Computed values

Calculations on CaMg2BiP (P3m1, #156) with r2SCAN and r2SCAN+rVV10 yield an ωLO,max of 333 cm⁻¹.
Calculations on La3(SeO3)4F (P6_3mc, #186) with r2SCAN (remark: has imaginary modes) yield an ωLO,max of 862 cm⁻¹.
Calculations on La4Zr3O12 (P-1, #2) with r2SCAN yield an ωLO,max of 678 cm⁻¹.
Calculations on AuGaCr4S8 (F-43m, #216) with r2SCAN and PBEsol+U yield an ωLO,max of 382 cm⁻¹.